First-principles data

HSE run on MnSn4 in Fmmm finished: calculated energy gap = 0.00 eV
AM05 run on Ni2AuIn in P4/mmm finished: V/N = 14.1 Å^3/atom
HSE run on Cd6ZnSe7 in R3m finished: frequency of the lowest Γ-point optical mode (negative values denote imaginary frequencies) = 20.25 cm⁻¹
PET-MAD-S 1.6 (machine-learned potential) run on Ca2Pt2Cd in Immm finished: V/N = 22.4 Å^3/atom